## reaction NbCp(CO)4* + H* → Nb(CO)4* + CpH* on Si-terminated NbSi2(10-12)
rev-vdW-DF2 results
remark: the saddle is only one stage's, and another may be higher; the barrier may be far too high, as the path may not begin at the reactant's lowest pose; DFT didn't follow the whole path
length of the breaking Nb-C bond in the transition state: 2.52 angstrom
length of the forming C-H bond in the transition state: 1.71 angstrom
TS imaginary mode frequency with a frozen slab (absolute value): 1043 cm⁻¹
net Bader charge of the adsorbate at the transition state: -1.56 e
zero-point energy correction to the forward activation energy: -0.11 eV